Calculations on Rb3TcH8 (space group I-42m) with r2SCAN yield a G-modulus of 11.7 GPa, a modulus of elasticity of 30.2 GPa, a Poisson's ratio of 0.29, a mass density of 3.39 g/cm³, a bulk modulus under hydrostatic loading of 24.4 GPa and a universal elastic anisotropy index of 0.64.
With r2SCAN, we obtain for AuBa4Si22 (space group Ama2) a formation energy from the elements of -0.21 eV atom⁻¹.